r2SCAN predicts that hexagonal KCuTe (P63/mmc, no. 194) has a formation energy from the elements of -0.70 eV atom⁻¹. r2SCAN gives tetragonal iron(II) aluminate (I41/amd, no. 141) a net spin moment of 0.00 μB/atom.